Computed values

| Formula | Symmetry | Method | Remark | Energy of mixing from Rb3Na2I5 and Rb3Cu2I5 in the Immm structure [meV/atom] |
|---|---|---|---|---|
| orthorhombic rubidium sodium copper iodide (Rb3NaCuI5) | Imm2 | MACE-MPA-0 (machine-learned potential) | doubtful: the cell and its end members may not have kept one structure | 20.89 |